1. ferroelectric orthorhombic ZrO₂(100) on a WSi₂(001) substrate: r2SCAN+rVV10 (remark: carriers leaked into the film; this method missed its lab check) film's static dielectric constant along the surface normal 20.9
2. YF₃(010) on a Mo₂N(001) substrate: r2SCAN+rVV10 (remark: this method missed its lab check) film's static dielectric constant along the surface normal 8.95
3. monoclinic HfO₂(10-1) on a NiSi(011) substrate: r2SCAN+rVV10 (remark: this method missed its lab check) film's static dielectric constant along the surface normal 16.2
4. LaScO₃(100) on a Pd(110) substrate: r2SCAN+rVV10 (remark: this method missed its lab check) film's static dielectric constant along the surface normal 27.7